Computed values

O(N) (next to 2 Hf, 2 Ti and 2 Zr) in HfZr2TiN2 (Amm2) (substitution level 1/8) was studied in r2SCAN meta-GGA, where its substitution energy equals -1.5 eV.
N substituting for C (site 1 of 4) in Si8C7Ge (Amm2) (1 in 14) was studied in SCAN (remark: doubtful: it includes the strain energy of another functional's geometry), where its substitution energy equals -0.4 eV.
Pb(Al) in ordered Mg3Ga0.5Al0.5 (P4/mmm) (substitution level 1/4) was studied in PET-OMat-S (machine-learned potential), where its substitution energy equals -0.2 eV.
Within AM05, Au(Pt) in BaPtSi3 (I4mm) (substitution level 1/5) (remark: doubtful: it includes the strain energy of another functional's geometry) is found to have a substitution energy of 1.1 eV.